Simulation summary

* Ba3Ce2O5F2 (space group I4/mmm): hybrid DFT (HSE06) calculated smallest direct gap 1.51 eV
* Er$_2$(C$_2$O$_4$)(HPO$_3$)$_2$·4H$_2$O (space group P-1, No. 2): DFT (r2SCAN) formation energy from the elements -1.8 eV/atom